{"compound": "α-cristobalite SiO2(101) with 4.9 single silanols per nm²", "system": "loss peak (mostly the Si-O stretch of O bonded to Mg and Si; the lower in wavenumber of 2 such) in the infrared difference spectrum (after less before, reacting groups only, field normal to the surface, 20 cm-1 line width) of the step Mg-O-H* + Hf(NMe2)4 → Mg-O-Hf(NMe2)3* + HNMe2 (earlier: MgCp2 binds at O-H and loses Cp as CpH, then H2O replaces the grafted group's Cp with OH, releasing CpH), 1.6 nm² cell", "method": "r²SCAN+rVV10", "remark": "not checked against measurements; other bonds also changed, which the equation doesn't show; the product may have lower forms", "per-cell reduction in infrared intensity I_IR, from peak height as a single-line equivalent [km/mol]": 110}